{"formula": "dimerized (100) surface of Si0.5Ge0.5 with (2×1) periodicity and one hydrogen atom adsorbed on each dimer atom", "case": "Br atom (bonded to Hf; one of 4 alike) of intact adsorbed HfBr4, coverage 0.82 × 10¹⁴ cm⁻²", "xc": "HSE06 ΔSCF on r2SCAN+rVV10 geometries", "remark": "not checked against measurements; one random arrangement of the alloy", "core-level Br 3d5/2 binding-energy shift (relative to Br bonded to Hf in gaseous HfBr4) [eV]": -1.80}
{"formula": "monoclinic iridium ditelluride", "sg": "C2/m", "case": "crystal structure from r²SCAN, cell edges b, c, a in order of increasing length", "xc": "r2SCAN with spin–orbit coupling + Boltzmann transport with a constant mean free path", "remark": "the same calculation in r2SCAN missed its lab check; so anisotropic that a polycrystal's value can lie far from the mean", "apparent carrier density from the size of the mean Hall coefficient at 295 K [×10²² cm⁻³]": 1.48, "Hall mobility at 295 K per nm of mean free path [cm²/(V s)]": 0.720}
{"formula": "loss of one I atom from adsorbed RhI3 to the Al/Rh-terminated RhAl(110) surface, leaving RhI2* and I*", "xc": "r2SCAN+rVV10//rev-vdW-DF2", "remark": "the same calculation in rev-vdW-DF2 missed its lab check", "activation barrier from the adsorbed reactant [eV]": 0.10, "energy of the transition state relative to the gas-phase reactant [eV]": -6.64}
{"formula": "zinc-blende boron nitride", "case": "substitutional Si impurity at the N site (SiN), [defect] = 1×10²⁰ cm⁻³, q = -1, ignoring scattering from mobile carriers", "xc": "HSE06 (partly with r2SCAN force constants) + T-matrix and Boltzmann transport", "remark": "the same calculation in r2SCAN missed its lab check on dopants that give free carriers; the defect's scattering is probably a little low", "lattice thermal conductivity at 200 K [W/(m K)]": 1080, "lattice thermal conductivity at 400 K [W/(m K)]": 388, "lattice thermal conductivity at 600 K [W/(m K)]": 295}
{"formula": "non-crystalline In–Ga–Zn oxide with [In]:[Ga]:[Zn] = 1:1:4", "case": "Zn atom (bonded to 4 O; 2.37 Å from the defect) at interstitial H (charge +1; as a hydroxyl; nearest metals Zn at 2.4 Å, Zn at 2.4 Å, Zn at 2.5 Å, Zn at 2.7 Å and Zn at 2.8 Å)", "xc": "DFT (r2SCAN)", "remark": "not checked against measurements; a learned potential made the glass; without the cell's charged background, about 0.2 eV higher per unit of positive charge; with the core hole its sign may differ", "initial-state Zn 1s binding-energy shift (relative to its element's mean in the defect-free film) [eV]": -0.21, "initial-state Zn 1s binding-energy shift (relative to the same atom without the defect) [eV]": 0.10}
{"formula": "Pca2_1 Hf0.5Zr0.5O2 (001) slab in vacuum (6 cation layers)", "case": "polar axis c, Hf and Zr in alternate planes, with 1 × (O replaced by NH) on each face per 26 Å² cell, faces named by its polarization as cut", "xc": "one-shot HSE06 on r2SCAN+rVV10 orbitals and geometries", "remark": "not checked against measurements", "energy of the crystal that it was cut from relative to the bulk monoclinic (P21/c) phase [meV per cation]": 66.7}
{"formula": "gas-phase dissociative ionization e⁻ + EtC≡CEt → CH3CHCCCH2CH3⁺ + H + 2 e⁻", "case": "parent molecule: 3-hexyne", "xc": "ωB97M-V//ωB97X-D3(BJ)", "thermochemical threshold energy at 0 K [eV]": 10.78}
{"formula": "clean TiN(100) slab", "case": "Mo atom (in MoO2; bonded to 2 O, and to N of the surface) of the adsorbed product of the step MoO2Cl* → MoO2* + Cl* (earlier: MoO2Cl2 dissociates at its bond to Cl), coverage 0.86 × 10¹⁴ cm⁻²", "xc": "RPBE ΔSCF on r2SCAN+rVV10 geometries", "remark": "its lab check passed, but had no case like this; its calibration, in a metal, may not carry over; the product may have lower forms; less sure for a transition metal in a compound", "core-level Mo 3d5/2 binding energy (from the Fermi level, calibrated to one measured line) [eV]": 228.53}
{"formula": "tetragonal ditungsten nitride", "sg": "I4_1/amd", "xc": "optB86b-vdW on r2SCAN geometries", "energy of formation [eV/atom]": -0.20, "lab value": "W2N (Fm-3m): formation enthalpy = -17 kcal/mol (298 K)"}
{"formula": "formation of Hhfac* and NH2NH* from hfac* and N2H4* on Cu(111)", "case": "Hhfac: hexafluoroacetylacetone (enol), hfac: hexafluoroacetylacetonate", "xc": "optB88-vdW//rev-vdW-DF2", "remark": "the same calculation in rev-vdW-DF2 missed its lab check; a lower minimum lies just before the saddle", "activation barrier from the separately adsorbed reactants [eV]": 0.39}
{"formula": "orthorhombic Al1 Cu3", "sg": "Pmmn", "case": "Cu lattice sites left vacant at random, c = 6.2/100 per lattice site, or 8% relative to Cu sites only", "xc": "DFT-PBEsol", "remark": "a cell changed shape, which a film might not allow", "typical distance from Al to the nearest Al [Å]": 3.57, "typical distance from Al to the nearest Cu [Å]": 2.50, "typical distance from Cu to the nearest Cu [Å]": 2.51}
{"formula": "InGaZnO4 in the amorphous phase", "case": "O atom (bonded to 2 In and 1 Ga; 2.48 Å from the defect) at interstitial H (charge -1; as H on metal; nearest metals In at 1.7 Å, Ga at 1.9 Å, Ga at 2.9 Å, In at 3.4 Å and In at 3.5 Å)", "xc": "LAK on r2SCAN geometries", "remark": "such values missed their lab check; a learned potential made the glass; usually not the lowest form at this charge", "quadrupole coupling C_Q of ¹⁷O [MHz]": 5.13}
{"formula": "Al(CH3)3 adsorbed on Al-terminated θ-CuAl2(001) precovered with 1.6 hfac per nm²", "case": "1.83 nm² cell, hfac: hexafluoroacetylacetonate", "xc": "r2SCAN+rVV10//rev-vdW-DF2", "remark": "the same calculation in rev-vdW-DF2 missed its lab check on clean surfaces; the surface itself rearranges", "adsorption energy (negative if bound) [eV]": -1.14}
{"formula": "amorphous In-Zn mixed oxide with a molar In-to-Zn ratio of 1:1", "case": "In atom (bonded to 5 O; 3.95 Å from the defect) at interstitial H (charge -1; as a hydroxyl; nearest metals Zn at 2.5 Å, Zn at 2.6 Å, Zn at 2.7 Å, In at 2.8 Å and Zn at 3.0 Å)", "xc": "HSE06 on r2SCAN geometries", "remark": "such values missed their lab check, which had only other elements; a learned potential made the glass; it may ionize in a larger cell; metals trap two of the electrons, and in HSE06 such forms are almost never as stable as charge +1; includes a lasting rearrangement of the glass", "quadrupole coupling C_Q of ¹¹⁵In [MHz]": -213}
{"formula": "non-crystalline In–Ga–Zn oxide with [In]:[Ga]:[Zn] = 1:4:1", "case": "O atom (bonded to 3 Ga; 2.85 Å from the defect) at an O vacancy (charge +2; the missing O was bonded to 3 Ga; nearest metals Ga at 2.0 Å, Ga at 2.1 Å, Ga at 2.2 Å, Ga at 2.9 Å and Ga at 3.5 Å)", "xc": "HSE06 on r2SCAN geometries", "remark": "such values missed their lab check; a learned potential made the glass; includes a lasting rearrangement of the glass", "quadrupole coupling C_Q of ¹⁷O [MHz]": 5.57}
{"formula": "rocksalt-structured Al0.75Sc0.25N with substitutional Gd at a cation fraction of 2.08%", "case": "σ = 0, single SQS configuration, Al35Sc12GdN48", "xc": "r2SCAN+rVV10", "effective coordination number of Al": 5.8, "mean bond length of Al [Å]": 2.061, "effective coordination number of Sc": 5.9, "mean bond length of Sc [Å]": 2.159, "effective coordination number of Gd": 5.9, "mean bond length of Gd [Å]": 2.244}
{"formula": "amorphous Ga-Zn mixed oxide with a molar Ga-to-Zn ratio of 1:2", "case": "Zn atom (with a share of the trapped electrons; neighbours O at 1.99, 2.04 and 2.06 Å; nearest metal Ga at 2.57 Å; 1.63 Å from the defect) at an O vacancy (charge 0; the missing O was bonded to 1 Ga and 2 Zn; nearest metals Ga at 1.5 Å, Zn at 1.6 Å, Zn at 2.0 Å, Ga at 3.1 Å and Zn at 3.6 Å)", "xc": "HSE06 on r2SCAN geometries", "remark": "such values missed their lab check; a learned potential made the glass; the sign means little, as η is near 1", "quadrupole coupling C_Q of ⁶⁷Zn [MHz]": -9.8, "field-gradient asymmetry η": 0.91}
{"formula": "Hf(NEtMe)4 adsorbed on amorphous SiO2 with 4.1 OH per nm²", "case": "associative (non-dissociative) adsorption at 0.69 nm⁻²", "xc": "ωB97M-V//r2SCAN+rVV10", "remark": "the same calculation in r2SCAN+rVV10 missed its lab check; one small patch, and a learned potential made the glass; the surface is metastable, as it has a lower form; at best metastable, as a reacted form is lower in r2SCAN+rVV10", "adsorption energy (negative if bound) [eV]": -1.72}
{"formula": "cubic boron monoarsenide", "sg": "F-43m", "case": "Te_As at the (111) CTB, rotational twin, q = +1, referenced to the corresponding bulk site on the polar fault's low-energy side", "xc": "PBEsol on rescaled r2SCAN geometries (VASP)", "remark": "not checked against measurements; uncertain by about 0.005 eV from the potential step across the fault", "site energy (1.1 Å from the fault's middle towards the cation face, in hexagonal stacking) [eV]": -0.023, "site energy (1.7 Å from the fault's middle towards the anion face, in cubic stacking) [eV]": -0.021}
{"formula": "aqueous [Sn(C2H3O2)(OH)5]²⁻", "case": "octahedral, singlet, ligand bound by 1 carboxyl O; ligand, in any protonation state: acetate", "xc": "ωB97M-V/SMD//B3LYP-D4 with 12 explicit outer waters", "total intrinsic atomic orbital charge on the outer waters [e]": -0.74}
{"formula": "freestanding (-111)-oriented monoclinic HfO2 (P21/c) thin film with a thickness of 6 cation layers", "case": "adsorbate-free", "xc": "one-shot HSE06 on r2SCAN+rVV10 orbitals and geometries", "remark": "this method missed its lab check; the k-mesh can miss a band edge", "ionisation energy (from the bulk band edge, mean of both faces) [eV]": 8.02}
{"formula": "Si–O bond-breaking step in the wet etching of SiO2 (modeled by the Si(OSiH3)(OH)2-OSiH3 cluster) by aqueous HF with acetic acid", "case": "associative reaction path, 1 M etchant as a preformed complex, 3 added explicit waters", "xc": "r2SCAN-D4/SMD//B3LYP-D4", "remark": "this method missed its lab check", "Gibbs energy of the reactant complex relative to the separated reactants (25 °C) [kJ/mol]": 12.4, "Gibbs energy of the first transition state relative to the separated reactants (Si-F forms, 25 °C) [kJ/mol]": 45.8, "Gibbs energy of the first intermediate relative to the separated reactants (adduct, 25 °C) [kJ/mol]": 27.8, "Gibbs energy of the second intermediate relative to the separated reactants (adduct, 25 °C) [kJ/mol]": 33.8, "Gibbs energy of the product complex relative to the separated reactants (25 °C) [kJ/mol]": 7.9}
{"formula": "gaseous GeH3(NCO)", "case": "name: (isocyanato)germane", "xc": "binary-encounter-Bethe (BEB) theory on Hartree-Fock orbitals with an ωB97M-V threshold", "remark": "not checked against measurements", "total electron-impact ionization cross section at 100 eV [Å²]": 8.01, "total electron-impact ionization cross section at 200 eV [Å²]": 6.50, "total electron-impact ionization cross section at 500 eV [Å²]": 3.88, "total electron-impact ionization cross section at 1000 eV [Å²]": 2.37}
{"formula": "antiparallel bilayer of GaS on H-MoTe2 midway between AbA BaaB and AbA CbbC stacking", "case": "stacking listed bottom to top, anions in uppercase, layers strained to a common in-plane lattice constant", "xc": "HSE06-D3(BJ) on r2SCAN+rVV10 geometries", "remark": "not checked against measurements; sensitive to the layer spacing, which this method didn't relax", "energy relative to AbA BaaB stacking [meV per unit cell]": 29.94}